Calculated properties

Task: estimate the HSE06 hybrid DFT result for orthorhombic CuLiCO$_{3}$ (Ibca, #73).
Answer: theoretical band-gap energy 4.31 eV

Q: What does evGW0 give for AgAl3As2Te2 (P-4m2)?
A: The theoretical band-gap energy is 2.01 eV.

Q: What does HSE06 hybrid DFT give for Ho2CdTe4 (Fd-3m) (remark: 4f levels left out)?
A: The theoretical band-gap energy is 0.64 eV.

Task: estimate the TASK result for zinc-blende MgSe (F-43m).
Answer: theoretical band-gap energy 5.02 eV
Experimentally, it has a band gap of 4.05 eV (zinc blende, 300 K).

Q: What does HSE06 hybrid DFT give for α-lithium boron nitride?
A: The theoretical band-gap energy is 4.67 eV.

Task: estimate the HSE06 hybrid DFT result for monoclinic YRbP$_{4}$O$_{12}$ (C2/c, #15).
Answer: theoretical band-gap energy 7.62 eV

Task: estimate the TASK result for monoclinic CdMg$_{2}$Se$_{3}$ (Cc, #9).
Answer: theoretical band-gap energy 3.76 eV

Q: What does DD-RSH-CAM give for tetragonal VLi$_{3}$S$_{4}$ (I-42m, #121)?
A: The theoretical band-gap energy is 3.77 eV.

Task: estimate the HSE06 hybrid DFT result for HgNO2 (P21/c).
Answer: theoretical band-gap energy 3.27 eV

Q: What does an optimally tuned hybrid with spin-orbit coupling give for tetragonal GaZn$_{2}$CuTe$_{4}$ (I-42m, #121)?
A: The theoretical band-gap energy is 1.80 eV.

Q: What does HSE06 hybrid DFT give for triclinic bismuth triazide (Bi(N$_{3}$)$_{3}$) (P-1, #2)?
A: The theoretical band-gap energy is 3.08 eV.

Task: estimate the HSE06+D3 result for monoclinic InSbTe$_{4}$ (C2/m, #12).
Answer: theoretical band-gap energy 0.00 eV

Task: estimate the TASK result for tetragonal ZnNd$_{2}$BaO$_{5}$ (I4/mcm, #140) (remark: 4f levels left out).
Answer: theoretical band-gap energy 4.30 eV

Q: What does evGW0 give for pyrite-type MgSe2 (Pa-3)?
A: The theoretical band-gap energy is 3.44 eV.

Q: What does r2SCAN meta-GGA give for LaNi4Pt (Cmmm)?
A: The theoretical band-gap energy is 0.00 eV.

Q: What does r2SCAN+rVV10 give for tetragonal AuRb$_{5}$I$_{4}$ (I4/mmm, #139)?
A: The theoretical band-gap energy is 3.28 eV.